Computed values

NaIn<sub>3</sub>P<sub>2</sub>Te<sub>2</sub> (P-4m2) by N12 (remark: doubtful: the cell is unstable against strain in DFT) -> stiffness matrix element C44 9.13 GPa, Poisson's ratio (Hill) 0.344, longitudinal sound velocity v<sub>l</sub> (polycrystalline) 3.534 km s⁻¹, polycrystalline shear wave velocity 1.725 km s⁻¹, θ<sub>D</sub> from the mean sound velocity 184.3 K
Nb<sub>4</sub>Pd<sub>3</sub>PtSi<sub>8</sub> (I-42m) by PET-OMat-S (machine-learned potential) -> stiffness matrix element C44 79.91 GPa, Poisson's ratio (Hill) 0.314, longitudinal sound velocity v<sub>l</sub> (polycrystalline) 5.726 km s⁻¹, polycrystalline shear wave velocity 2.982 km s⁻¹, θ<sub>D</sub> from the mean sound velocity 399.1 K
AlAsS4 (I-4) by PET-OMat-S (machine-learned potential) -> stiffness matrix element C44 17.84 GPa, Poisson's ratio (Hill) 0.243, longitudinal sound velocity v<sub>l</sub> (polycrystalline) 3.295 km s⁻¹, polycrystalline shear wave velocity 1.921 km s⁻¹, θ<sub>D</sub> from the mean sound velocity 215.5 K
CdGa2PbAs4 (I-42m) by PET-OMat-S+D3(BJ) (machine-learned potential) -> stiffness matrix element C44 33.38 GPa, Poisson's ratio (Hill) 0.306, longitudinal sound velocity v<sub>l</sub> (polycrystalline) 3.814 km s⁻¹, polycrystalline shear wave velocity 2.015 km s⁻¹, θ<sub>D</sub> from the mean sound velocity 225.7 K
WCo<sub>3</sub>Ni<sub>4</sub> (I4/mmm) by EAM (force field) -> stiffness matrix element C44 120.0 GPa, Poisson's ratio (Hill) 0.385, longitudinal sound velocity v<sub>l</sub> (polycrystalline) 4.871 km s⁻¹, polycrystalline shear wave velocity 2.109 km s⁻¹, θ<sub>D</sub> from the mean sound velocity 314.6 K
CaYAg2Sn2 (P-3m1) by PET-MAD-S 1.6 (machine-learned potential) -> stiffness matrix element C44 29.14 GPa, Poisson's ratio (Hill) 0.236, longitudinal sound velocity v<sub>l</sub> (polycrystalline) 3.841 km s⁻¹, polycrystalline shear wave velocity 2.257 km s⁻¹, θ<sub>D</sub> from the mean sound velocity 257.1 K
MnIrCoSn (F-43m) by HSE12s -> stiffness matrix element C44 99.42 GPa, highest spin moment of any atom 4.317 μB, Poisson's ratio (Hill) 0.299, longitudinal sound velocity v<sub>l</sub> (polycrystalline) 4.525 km s⁻¹, polycrystalline shear wave velocity 2.425 km s⁻¹, θ<sub>D</sub> from the mean sound velocity 324.1 K
ZrV2N (P4/nmm) by PET-OMat-S (machine-learned potential) -> stiffness matrix element C44 46.18 GPa, Poisson's ratio (Hill) 0.327
AgGaSe<sub>2</sub> (P-4m2) by GGA-PBEsol -> stiffness matrix element C44 24.24 GPa, Poisson's ratio (Hill) 0.366, longitudinal sound velocity v<sub>l</sub> (polycrystalline) 3.878 km s⁻¹, polycrystalline shear wave velocity 1.781 km s⁻¹, θ<sub>D</sub> from the mean sound velocity 205.8 K; vs lab value: AgGaSe2 (chalcopyrite, I-42d): Debye temperature 156 K
Co<sub>3</sub>Pd<sub>2</sub> (P-3m1) by PET-OMat-S (machine-learned potential) -> stiffness matrix element C44 43.19 GPa, Poisson's ratio (Hill) 0.346, longitudinal sound velocity v<sub>l</sub> (polycrystalline) 5.113 km s⁻¹, polycrystalline shear wave velocity 2.478 km s⁻¹, θ<sub>D</sub> from the mean sound velocity 354.3 K
ScTiTaO<sub>6</sub> (P-31c) by SevenNet-0 (machine-learned potential) -> stiffness matrix element C44 75.78 GPa, Poisson's ratio (Hill) 0.301, longitudinal sound velocity v<sub>l</sub> (polycrystalline) 6.673 km s⁻¹, polycrystalline shear wave velocity 3.558 km s⁻¹, θ<sub>D</sub> from the mean sound velocity 522.0 K
Ni<sub>3</sub>RhPt<sub>4</sub> (I4/mmm) by SevenNet-l3i5 (machine-learned potential) -> stiffness matrix element C44 111.5 GPa, Poisson's ratio (Hill) 0.344, longitudinal sound velocity v<sub>l</sub> (polycrystalline) 4.638 km s⁻¹, polycrystalline shear wave velocity 2.260 km s⁻¹, θ<sub>D</sub> from the mean sound velocity 314.9 K
TiMoNi<sub>4</sub>Ag<sub>2</sub> (P-4m2) by SevenNet-0 (machine-learned potential) -> stiffness matrix element C44 52.31 GPa, Poisson's ratio (Hill) 0.380, longitudinal sound velocity v<sub>l</sub> (polycrystalline) 4.967 km s⁻¹, polycrystalline shear wave velocity 2.185 km s⁻¹, θ<sub>D</sub> from the mean sound velocity 306.9 K
FeCo<sub>4</sub>In<sub>5</sub> (P4/mmm) by PET-OMat-S (machine-learned potential) -> stiffness matrix element C44 67.86 GPa, Poisson's ratio (Hill) 0.336, longitudinal sound velocity v<sub>l</sub> (polycrystalline) 4.065 km s⁻¹, polycrystalline shear wave velocity 2.021 km s⁻¹, θ<sub>D</sub> from the mean sound velocity 271.1 K
Co<sub>2</sub>Fe<sub>2</sub>PtNi<sub>3</sub> (I4mm) by PET-OMat-S (machine-learned potential) -> stiffness matrix element C44 120.2 GPa, Poisson's ratio (Hill) 0.286, longitudinal sound velocity v<sub>l</sub> (polycrystalline) 5.296 km s⁻¹, polycrystalline shear wave velocity 2.900 km s⁻¹, θ<sub>D</sub> from the mean sound velocity 423.8 K
RhSi<sub>2</sub> (Fm-3m), on the lattice of RhGe2 by r²SCAN -> stiffness matrix element C44 29.44 GPa, Poisson's ratio (Hill) 0.393, longitudinal sound velocity v<sub>l</sub> (polycrystalline) 4.762 km s⁻¹, polycrystalline shear wave velocity 1.999 km s⁻¹, θ<sub>D</sub> from the mean sound velocity 261.8 K